First-principles data

In6As5Sb in P3m1 | DFT (PBEsol) | calculated band gap 0.0 eV
hexagonal SiGe in P-6m2 | r²SCANh | calculated band gap 1.0 eV; vs experiment: Si0.5Ge0.5 (alloy, amorphous): optical gap 1.45 eV (film, hydrogenated a-Si,Ge:H, about 50 at.% Ge, glow discharge, Tauc plot)
tetragonal Sc2InGaN4 in P4mm | hybrid DFT (HSE06) | calculated band gap 1.4 eV
rhombohedral Ag2AlIn in R3m | hybrid DFT (HSE06) | calculated band gap 0.0 eV